DFT results

When Ca2Rh3Ga intermetallic (R-3m) is calculated with r2SCAN, the shear modulus μ is 48.3 GPa, the elastic modulus is 127 GPa, the Poisson ratio is 0.32, the D_calc is 7.18 g/cm^3, the K is 119 GPa and the AU is 0.39.
We ran r²SCAN+rVV10 shifted to the HSE06 gap on lanthanum zirconium selenide (La2ZrSe5) (Pnma) and found that its a-axis refractive index at 589 nm is 3.51, its refractive index at 589 nm for light polarized along b is 3.89 and its refractive index for 589 nm light polarised parallel to the c-axis is 3.48.
We ran r2SCAN on Ni5Ir3 (P4/mmm) and found that its product of resistivity and electron mean free path along the least favourable axis is 8.81 ×10⁻¹⁶ Ω m² and its degree of transport spin polarisation is 6 %.
We ran r2SCAN on HfRhCuSn intermetallic (F-43m) and found that its lightness in the CIE L*a*b* color space is 74, its CIELAB a* is -3, its CIE b* is 5 and its CIELAB chroma C* is 6.
When VNi4Pt3 intermetallic (I4/mmm) is calculated with r2SCAN, the real permittivity ε′ at 633 nm is -16 and the imaginary dielectric function ε2(633 nm) is 31.
When scandium nickel silver carbide (Sc2NiAgC) (P4/mmm) is calculated with r2SCAN (remark: metallic, and in good metals electrons carry most of the heat), the K/G is 1.99, the longitudinal acoustic velocity is 6.06 km/s, the vt is 3.32 km/s, the average elastic wave velocity vm is 3.70 km/s, the ΘD is 443 K and the minimum lattice thermal conductivity κ_min is 1.1 W/(m·K).
We ran r²SCAN+U on CrO14P4V (P1) and found that its K/G is 1.59, its longitudinal acoustic velocity is 6.69 km/s, its vt is 3.91 km/s, its average elastic wave velocity vm is 4.34 km/s, its ΘD is 555 K and its minimum lattice thermal conductivity κ_min is 1.5 W/(m·K).
When cobalt iron rhodium sulfide (CoFeRh4S8) (F-43m) is calculated with r2SCAN, the slope of Eg versus pressure is -15.8 meV/GPa, the calculated hydrostatic deformation potential of the gap (dE_g/dlnV) is 1.67 eV, the calculated change in the smallest direct energy gap per unit volumetric strain is 1.60 eV, the fractional change in magnetic moment per fractional change in volume is 0.70 and the K is 106 GPa.
When chromium cobalt arsenide (CrCoAs) (Pnma) is calculated with r2SCAN, the average volume per atom is 13.3 Å³/atom.
We ran r²SCAN+rVV10 on strontium bismuth selenide (SrBiSe3) (C2/m) and found that its incompressibility is 34 GPa.
When hexagonal Lu2O3 is calculated with r²SCAN shifted to the HSE06 gap, the long-wavelength refractive index is 2.02, the high-frequency relative permittivity is 4.10, the refractive index n (λ = 589 nm) is 2.06, the long-wavelength birefringence is 0.042, the birefringence Δn at 589 nm is 0.042 and the constringence is 47. When Lu2O3 (Ia-3) is measured, the refractive index is 1.9349 (at 589 nm) and the electronic permittivity is 4.
We ran r²SCAN+rVV10 on PtRh3Se8 (C2/m) and found that its ε″ (interband, 0.5 eV) is 27, its ε″ (interband, 0.75 eV) is 33, its ε″ (interband, 1 eV) is 36, its ε″ (interband, 1.25 eV) is 17, its ε″ (interband, 1.5 eV) is 15 and its ε″ (interband, 2 eV) is 16.